Calculated properties

According to r²SCAN, K2TeO2F4 in I4/m (on the lattice of Rb2TeO2F4) has a compression modulus of 9 GPa. According to rev-vdW-DF2, AlSCl in R3m has a compression modulus of 28 GPa. According to PET-OMat-S (machine-learned potential), LaCoH5 in Immm has a compression modulus of 78 GPa. According to PET-OMAD-S (machine-learned potential), ordered In0.5Al0.5S in Cm has a compression modulus of 24 GPa. According to PBEsol, Zr3GeAs in Cmcm has a compression modulus of 120 GPa. According to PET-OMat-S (machine-learned potential), Ni6ZnIn in P-6m2 has a compression modulus of 163 GPa. At the PET-OMat-S (machine-learned potential) level, Ir8Co in I4/mmm shows a compression modulus of 312 GPa. According to PET-OMAD-S (machine-learned potential), SrYAuSe3 in Cmcm has a compression modulus of 50 GPa. According to r²SCAN, TaCo in Pm-3m (remark: not the ground state) has a compression modulus of 220 GPa. According to PBEsol, Na2NiO3 in C2/m has a compression modulus of 110 GPa. At the MACE-MPA-0 (machine-learned potential) level, Ni4In2SnSb in Pm shows a compression modulus of 104 GPa. According to SevenNet-l3i5 (machine-learned potential), CdLaAu2Zn2 in C2/m (on the lattice of MgLaAu2Zn2) has a compression modulus of 77 GPa.